Simulation summary

We ran r2SCAN on Sn4CdZnSr4O2S12 (space group #81) (in the Sr4ZnCdGe4O2S12 lattice) and found that its bulk modulus B is 61 GPa.
When Ni2CoSi2 (space group #139) is calculated with SevenNet-0 (machine-learned potential), the formation enthalpy is -0.17 eV atom⁻¹.